First-principles data

When the band of the Si-Si stretch of Si bonded to three Cl and Si (mixed with the symmetric Si-Cl stretch of Cl bonded to Si; one mode per cell) at the reacting site after the step O-SiMe3* + Si2Cl6 → O-Si(SiCl3)Cl2* + SiMe3Cl (earlier: SiMe3(NMe2) binds at O-H and loses NMe2 as HNMe2; SiCl3 = trichlorosilyl) on α-cristobalite SiO2(101) with 4.9 single silanols per nm² (1.6 nm² cell) is calculated with GGA-PBEsol (remark: such values missed their lab check in r2SCAN+rVV10; the product may have lower forms), the harmonic wavenumber is 607 cm⁻¹.

We ran r²SCAN on an extra In atom in amorphous WSi2 (relaxed from the largest voids, mean over sites) (remark: a learned potential made the glass) and found that its Bader charge of In at the saddle point of the lowest-barrier hop is 0.38 e, its volume assigned to indium by Bader partitioning at the transition state of the lowest-activation-energy hop is 17.0 Å3, its magnetic moment of In at the easiest hop's saddle is 0 μ_B and its shortest interatomic distance to In at the saddle point of the minimum-barrier jump is 2.59 Å.

When α-Ga<sub>2</sub>O<sub>3</sub> (R-3c) with Zr at 6.25% of the Ga positions and a dopant density of 2.6 × 10²¹ /cm³ (periodically repeated neutral dopants, lattice constants fixed at the undoped r2SCAN values, no SOC) is calculated with TASK on r²SCAN geometries (remark: the same calculation in HSE06 missed its lab check; the band is ill-defined, so it's taken as rigid; the Fermi level is uncertain; dopant states pin the Fermi level, so the carrier count is an estimate), the height of the Fermi level above the valence band top is 6.384 eV.

When the elementary step SiCl<sub>4</sub>* → SiCl<sub>3</sub>* + Cl* on the P-precovered (10.2 per nm²) Si-terminated IrSi(011) surface, axes b < a < c (slab area 1.57 × 10⁻¹⁴ cm² per cell) is calculated with harmonic transition-state theory on rev-vdW-DF2 (remark: this method missed its lab check on clean surfaces' barriers; DFT didn't follow the whole path), the log10(k<sub>f</sub>/s⁻¹) at 200 °C is 5.3, the log10(k<sub>f</sub>/s⁻¹) at 300 °C is 6.5, the log10(k<sub>f</sub>/s⁻¹) at 400 °C is 7.4 and the log10 of the reactive sticking coefficient at 300 °C is -6.5.